{"formula": "Na4H4TeS3", "sg": "Cm", "xc": "PBEsol", "remark": "doubtful", "average high-frequency dielectric constant": 6.169, "orientationally averaged refractive index in the long-wavelength limit": 2.484}
{"formula": "BeZn3Te4", "sg": "P-4m2", "case": "-2.4% biaxial strain in the (100) plane", "xc": "r2SCAN", "calculated electronic band gap [eV]": 1.96}
{"formula": "Co2YBSi", "sg": "I4mm", "xc": "HSE06", "softest optical mode frequency at q = 0 (negative if unstable) [cm-1]": 187.3}
{"formula": "CrB-type VB", "xc": "r2SCAN", "remark": "without LO-TO splitting", "top zone-centre optical mode [cm-1]": 790}
{"formula": "MoCu3", "sg": "P4/mmm", "xc": "r2SCAN", "remark": "doubtful", "phonon contribution to the c-axis resistivity at room temperature [μΩ cm]": 18.63}
{"formula": "delta-Ni2Al3", "xc": "HSE06", "softest optical mode frequency at q = 0 (negative if unstable) [cm-1]": 205.2}
{"formula": "In2ScBN4", "sg": "C2/m", "xc": "PET-OMat-S (machine-learned potential)", "remark": "without LO-TO splitting", "top zone-centre optical mode [cm-1]": 667}
{"formula": "Cu2NiMn", "sg": "I-4m2", "xc": "PBEsol", "magnetic moment [Bohr magnetons per atom]": 0.99}
{"formula": "Mg4S2SeTe", "sg": "P4mm", "xc": "r2SCAN", "formation energy [eV/atom]": -1.39}
{"formula": "V8Rh", "sg": "I4/mmm", "case": "+2.4% uniaxial strain along [001]", "xc": "PBEsol", "softest optical mode frequency at q = 0 (negative if unstable) [cm-1]": 144.4}
{"formula": "Ta2BaK2O7", "sg": "I4/mmm", "xc": "SCAN+rVV10", "m_h* (harmonic average over directions) [m_e]": 1.653}
{"formula": "Zn2HgS3", "sg": "P6_3mc", "xc": "PET-OMat-S+D3(BJ) (machine-learned potential)", "remark": "without LO-TO splitting", "top zone-centre optical mode [cm-1]": 342}
{"formula": "Zn3PBrI2", "sg": "Pm", "xc": "PBEsol", "softest optical mode frequency at q = 0 (negative if unstable) [cm-1]": 34.81, "average high-frequency dielectric constant": 5.791, "orientationally averaged refractive index in the long-wavelength limit": 2.406}
{"formula": "PbTi10Si", "sg": "C2/m", "xc": "BLYP", "remark": "doubtful: it includes the strain energy of another functional's geometry", "formation energy [eV/atom]": -0.06}
{"formula": "Al3Fe2Mn", "sg": "Cmmm", "case": "on the lattice of MnFe2Ga3", "xc": "PBEsol", "magnetic moment [Bohr magnetons per atom]": 0.00}
{"formula": "Ti3Ta3Si4", "sg": "Amm2", "xc": "PBEsol", "intrinsic resistivity at 300 K [μΩ cm]": 25.2}
{"formula": "BiSc2LiO6", "sg": "R3", "xc": "PBEsol", "conduction-band effective mass [m_e]": 0.72}
{"formula": "MoPt2-type Pt2W", "xc": "EAM (force field)", "volume per atom [Å³/atom]": 16.1}
{"formula": "RhRuHf2", "sg": "Fm-3m", "xc": "r2SCAN", "calculated electronic band gap [eV]": 0.00}
{"formula": "NbMoB2", "sg": "Pmc21", "xc": "SG4", "volume per atom [Å³/atom]": 10.7}
{"formula": "MgNa2Cl4", "sg": "Cmmm", "xc": "PBEsol", "volume per atom [Å³/atom]": 24.1}
{"formula": "Cd3Hg2S4Te", "sg": "Imm2", "case": "at 1 GPa", "xc": "N12", "remark": "without LO-TO splitting", "top zone-centre optical mode [cm-1]": 276}
{"formula": "ordered Zr0.5Ti0.5Te2", "sg": "P2/m", "xc": "optB88-vdW", "remark": "doubtful", "average DOS within approximately ±0.2 eV of the Fermi level [states/eV per atom]": 0.375}
{"formula": "Al3AgTi2", "sg": "Cmmm", "case": "+1.5% biaxial strain in the (010) plane", "xc": "EAM (force field)", "remark": "doubtful: it relaxed to a cell whose proportions differ from the given one's by over 8%", "volume per atom [Å³/atom]": 17.6}